| Crystal | Symmetry | Case | Method | Result |
|---|---|---|---|---|
| Ga4B4As6BiSb | Pm, No. 6 | - | r²SCAN | cell volume per atom 19.6 Å3/atom |
| BeMn3Te4 | P-4m2, No. 115 | +0.75% uniaxial strain along [110] | SevenNet-l3i5 (machine-learned potential) | cell volume per atom 29.8 Å3/atom |
| Na2ReF6 | P-3m1 | - | OFR2 | net spin moment 0.33 Bohr magnetons per atom |
| Lu5BiS4 | Immm | - | r²SCAN | DOS within ~0.2 eV of EF 0.393 states/eV per atom |
| CsLaTe2 | P63/mmc, No. 194 | - | PBEsol+SOC | electron effective mass 0.52 m_e |
| Sr2CuZn2Sb3 | P63/mmc | at 1.5 GPa | PBEsol | cell volume per atom 25.3 Å3/atom |
| Fe2AgMg3 | P4/mmm, No. 123 | - | HSE03 | calculated energy band gap 0.00 eV |
| MgZn3Hg2Te6 | C2, No. 5 | +1.6% biaxial strain in the (001) plane, other dimensions held | HSE06 | calculated minimum direct band gap 1.315 eV; strain energy per atom 4.366 meV/atom; half-trace of the in-plane stress tensor (compression negative) 1.404 GPa |
| Nb10Si7 | P-31m | - | HSE06 | frequency of the lowest Γ-point optical mode (negative values denote imaginary frequencies) 121.4 cm^-1 |
| C4H12P10S8 | P-1 | at 2 GPa | HSE06+D3 | cell volume per atom 14.8 Å3/atom |
| Mo2CAs | Pmm2, No. 25 | - | LDA | calculated energy band gap 0.00 eV |
| MnAu5 | Cmmm, No. 65 | - | HSE06 | DOS within ~0.2 eV of EF 0.274 states/eV per atom; spin polarization near the Fermi level -13.85 %; maximum atom-resolved spin moment 4.614 μ_B |
| BaMg5Ni2 | Immm, No. 71 | - | MACE-MPA-0 (machine-learned potential) | frequency of the lowest Γ-point optical mode (negative values denote imaginary frequencies) 69.74 cm^-1 |
| Ca2CdO3 | Immm | - | MACE-MPA-0 (machine-learned potential) | ΔEf -2.47 eV per atom |
| Al2GeSe | I-42d, No. 122 | -1.6% biaxial strain in the (001) plane | optB88-vdW | calculated energy band gap 1.31 eV |
| Ir5CoAl4 | P4/mmm, No. 123 | - | vdW-DF-C09 | DOS within ~0.2 eV of EF 0.538 states/eV per atom; spin polarization near the Fermi level -59.63 %; maximum atom-resolved spin moment 1.942 μ_B |